Simulation summary

Q: What does PBEsol give for Pu on the U site in potassium barium uranium oxide K4BaU3O12 (Im-3m) (1 in every 6 substituted) (remark: doubtful)?
A: The maximum local spin moment is 1.786 Bohr magnetons.

Task: estimate the PET-OMat-S (machine-learned potential) result for intermetallic Sc2Pt7RhIn6 (Pm).
Answer: compression modulus 135 GPa

Q: What does HISS give for the (010) O′3-type Na3SbCo2O6 surface (thickness t = 13.6 Å) (remark: doubtful: it includes the strain energy of another functional's geometry)?
A: The surface energy σ is 0.84 J/m^2.

Task: estimate the PBEsol result for a (11-20)-oriented surface of barium nitride Ba2N (R-3m) (thickness t = 5.9 Å).
Answer: work function 2.13 eV

Q: What does r2SCAN+SOC give for a neutral Hg vacancy in Hg2NbF6 (P-31m) (27-atom cell, from the pure elements) (remark: doubtful: it includes the strain energy of another functional's geometry)?
A: The defect formation enthalpy ΔHf is 0.34 eV.

Q: What does r2SCAN give for Cu2HgSiSe2Te2 (Aem2)?
A: The heat of formation is -0.21 eV/atom.

Q: What does r2SCAN give for neutral antisite Cd on the Hg sublattice (next to 1 Se and 3 Te) in Cd4Hg2SeTe5 (P3m1) (36-atom cell, μi = μi(pure element))?
A: The defect formation enthalpy ΔHf is -0.81 eV.

Q: What does TASK give for M-GdNbO4?
A: The maximum local spin moment is 6.748 Bohr magnetons.